## tetragonal Hf₄PtAg (P4/mmm)
DFT (PBEsol) results
D(E) averaged from about 0.2 eV below to about 0.2 eV above EF: 0.519 states/eV per atom
G_VRH: 59.90 GPa
E_VRH: 157.6 GPa
single-crystal elastic constant C11: 223.1 GPa
single-crystal elastic constant C12: 95.75 GPa
single-crystal elastic constant C13: 120.6 GPa

## MgPd5 (Cmmm), +2.4% biaxial strain in the (001) plane
AM05 results
D(E) averaged from about 0.2 eV below to about 0.2 eV above EF: 1.039 states/eV per atom
strain energy: 7.086 meV per atom
mean in-plane stress σ∥ (positive = tensile): 2.595 GPa

## Li5Se (P-62m), on the lattice of Ag5Se
MS2 results
D(E) averaged from about 0.2 eV below to about 0.2 eV above EF: 0.312 states/eV per atom

## cubic Pd₇Cd (Fm3̄m), +1.2% axial strain in the [110] direction
HISS results
D(E) averaged from about 0.2 eV below to about 0.2 eV above EF: 0.918 states/eV per atom
strain energy: -0.293 meV per atom
uniaxial tensile stress (negative in compression): -0.769 GPa

## tetragonal AlZr (P4/nmm), lattice fixed to that of MgZr
hybrid DFT (HSE06) results
D(E) averaged from about 0.2 eV below to about 0.2 eV above EF: 0.659 states/eV per atom
average electron speed at the Fermi level: 3.369 10⁵ m/s

## TaZn3 (P-6m2)
rMS-RPBEl results
D(E) averaged from about 0.2 eV below to about 0.2 eV above EF: 0.511 states/eV per atom
average electron speed at the Fermi level: 5.375 10⁵ m/s

## A15 V₃Sn, +1% equibiaxial strain in (001), other strain components zero
DFT (r2SCAN) results
D(E) averaged from about 0.2 eV below to about 0.2 eV above EF: 1.409 states/eV per atom
strain energy: 3.729 meV per atom
mean in-plane stress σ∥ (positive = tensile): 3.809 GPa

## tetragonal ZrAu (P4/nmm)
DFT (PBEsol) results
D(E) averaged from about 0.2 eV below to about 0.2 eV above EF: 0.536 states/eV per atom
average electron speed at the Fermi level: 5.031 10⁵ m/s

## monoclinic ZrTi₃Si₄ (Cm), -1% axial strain in the [100] direction
DFT (r2SCAN) results
D(E) averaged from about 0.2 eV below to about 0.2 eV above EF: 0.367 states/eV per atom
strain energy: 0.852 meV per atom
uniaxial tensile stress (negative in compression): -1.709 GPa

## Ti2FeIr2PtAl2 (P-4m2)
DFT (PBEsol) results
D(E) averaged from about 0.2 eV below to about 0.2 eV above EF: 0.319 states/eV per atom
spin polarization near EF: -8.17 %
G_VRH: 115.6 GPa
E_VRH: 297.0 GPa
single-crystal elastic constant C11: 354.6 GPa
single-crystal elastic constant C12: 167.8 GPa

## PtB (P63/mmc)
hybrid DFT (HSE06) results
D(E) averaged from about 0.2 eV below to about 0.2 eV above EF: 0.276 states/eV per atom
average electron speed at the Fermi level: 8.200 10⁵ m/s

## hexagonal Gd₂In (P6₃/mmc)
PBEsol+SOC results
D(E) averaged from about 0.2 eV below to about 0.2 eV above EF: 1.253 states/eV per atom
largest single-site spin moment (m_max): 6.967 μ_B
magnitude of the largest atomic orbital magnetic moment: 0.054 μ_B

## tetragonal CaAu₅Zn (I4̄m2)
DFT (r2SCAN) results
remark: doubtful
D(E) averaged from about 0.2 eV below to about 0.2 eV above EF: 0.362 states/eV per atom

## tetragonal Nb₂MoAu (P4/mmm)
vdW-DF-cx results
D(E) averaged from about 0.2 eV below to about 0.2 eV above EF: 0.857 states/eV per atom
average electron speed at the Fermi level: 3.731 10⁵ m/s

## Y3PdAg2 (P4/mmm), on the lattice of Sc3PdAg2
TM results
D(E) averaged from about 0.2 eV below to about 0.2 eV above EF: 0.759 states/eV per atom

## Sc2NbZn (P4/mmm), -3.6% biaxial strain in the (100) plane
TASK results
D(E) averaged from about 0.2 eV below to about 0.2 eV above EF: 0.747 states/eV per atom
average electron speed at the Fermi level: 3.794 10⁵ m/s

## orthorhombic Ti₃MoC₂N₂ (Cmmm)
hybrid DFT (HSE06) results
D(E) averaged from about 0.2 eV below to about 0.2 eV above EF: 0.250 states/eV per atom

## tetragonal Ti₃NbC₂N₂ (P4mm), lattice fixed to that of Ti₃VC₂N₂
optB86b-vdW results
D(E) averaged from about 0.2 eV below to about 0.2 eV above EF: 0.368 states/eV per atom

## La2MnO2 (I4/mmm)
DFT-LDA results
remark: not the ground state
D(E) averaged from about 0.2 eV below to about 0.2 eV above EF: 1.210 states/eV per atom
spin polarization near EF: -67.44 %
largest single-site spin moment (m_max): 4.016 μ_B

## trigonal Ta₂Si (P3̄m1), -3% equibiaxial strain in (101̄0), other strain components zero
hybrid DFT (HSE06) results
D(E) averaged from about 0.2 eV below to about 0.2 eV above EF: 0.289 states/eV per atom
average electron speed at the Fermi level: 5.641 10⁵ m/s
strain energy: 43.61 meV per atom
mean in-plane stress σ∥ (positive = tensile): -14.23 GPa

## RbMoTeO6 (P312)
r2SCAN-L results
remark: doubtful: a missing or small moment may come from starting with too little spin, or none
D(E) averaged from about 0.2 eV below to about 0.2 eV above EF: 0.210 states/eV per atom

## orthorhombic Zn₂PbO₄ (Cmmm)
r2SCAN-L results
D(E) averaged from about 0.2 eV below to about 0.2 eV above EF: 0.117 states/eV per atom

## Sn5Ge2Si3 (R3m), at 1 GPa
DFT (PBEsol) results
D(E) averaged from about 0.2 eV below to about 0.2 eV above EF: 0.194 states/eV per atom

## GaGe5 (P-3m1)
vdW-DF3-opt2 results
D(E) averaged from about 0.2 eV below to about 0.2 eV above EF: 0.459 states/eV per atom

## cubic Rb₂NaCaF₆ (Fm3̄m), pressure: 3 GPa
optB88-vdW results
remark: doubtful: a missing or small moment may come from starting with too little spin, or none
D(E) averaged from about 0.2 eV below to about 0.2 eV above EF: 1.954 states/eV per atom

## orthorhombic SrCaIr₄Ge₄ (Cmmm)
DFT (PBEsol) results
D(E) averaged from about 0.2 eV below to about 0.2 eV above EF: 0.275 states/eV per atom

## orthorhombic LaLuNiCu (Amm2)
DFT (r2SCAN) results
D(E) averaged from about 0.2 eV below to about 0.2 eV above EF: 0.732 states/eV per atom
average electron speed at the Fermi level: 3.481 10⁵ m/s
directionally averaged bare plasma frequency: 3.831 eV
(ρλ)_avg over directions: 13.87 10⁻¹⁶ Ω m²

## SrPtSn2Si (I4mm)
DFT (r2SCAN) results
D(E) averaged from about 0.2 eV below to about 0.2 eV above EF: 0.261 states/eV per atom
G_VRH: 36.08 GPa
E_VRH: 93.83 GPa
single-crystal elastic constant C11: 121.2 GPa
single-crystal elastic constant C12: 47.79 GPa
single-crystal elastic constant C13: 60.60 GPa

## cubic Rh₇Ga (Fm3̄m), +2.4% strain along [001], no Poisson relaxation
DFT (r2SCAN) results
D(E) averaged from about 0.2 eV below to about 0.2 eV above EF: 1.051 states/eV per atom
strain energy: 9.320 meV per atom
uniaxial tensile stress (negative in compression): 8.700 GPa

## tetragonal Ti₂Rh (I4/mmm), (100)-plane biaxial strain: -1%
r2SCAN+D3(BJ)-ATM results
D(E) averaged from about 0.2 eV below to about 0.2 eV above EF: 0.426 states/eV per atom
average electron speed at the Fermi level: 4.389 10⁵ m/s
strain energy: 3.163 meV per atom
mean in-plane stress σ∥ (positive = tensile): -3.328 GPa

## tetragonal CaCdCu (P4/nmm)
AM05 results
D(E) averaged from about 0.2 eV below to about 0.2 eV above EF: 0.516 states/eV per atom

## tetragonal NbCu₂ (I4/mmm), lattice fixed to that of NbNi₂
vdW-DF3-opt1 results
D(E) averaged from about 0.2 eV below to about 0.2 eV above EF: 0.675 states/eV per atom
average electron speed at the Fermi level: 3.692 10⁵ m/s